First-principles data

As-substituted SnO₂ (P42/mnm, Sn-site dopant fraction x = 4.17%, N_As = 1.1×10²¹ cm⁻³), non-SOC calculation, ordered array of neutral impurities, host at its undoped r2SCAN lattice constants by LAK on r²SCAN geometries (remark: not checked against measurements; the Fermi level is uncertain) → Fermi level position above the CBM 1.137 eV
unimolecular decomposition LaOBr⁻ → Br + LaO⁻ in vacuum by ωB97M-V//ωB97X-D3(BJ) (remark: not checked against measurements) → E_diss at 0 K 4.30 eV
aqueous cleavage of the Ga-O bond of Ga(OH)2(H2O)-OIn(OH)2(H2O) (a cluster model of an oxide of In, Ga, Zn or Sn, such as IGZO or ITO) by F⁻, 3 added explicit waters, c(etchant) = 1 mol/L, via initial addition of the new group to the metal by ωB97M-V/C-PCM//B3LYP-D4 (remark: this method missed its lab check; the change with temperature is unreliable; the metal has fewer neighbors than in many solids, so may react far more easily than its film; the metal may hold too few waters; ωB97M-V's barriers on metals are below measured ones; forms with a further bridge, which can be much lower, were left out) → log10 of the per-bond transition state theory rate in s⁻¹ at 80 °C in 1 M etchant 8.8
dissociative electron ionisation of an isolated PdBr₂ molecule giving neutral PdBr, Br⁺ and 2 outgoing electrons by r²SCAN-D4//ωB97X-D3(BJ) (remark: not checked against measurements) → thermochemical threshold at 0 K 14.00 eV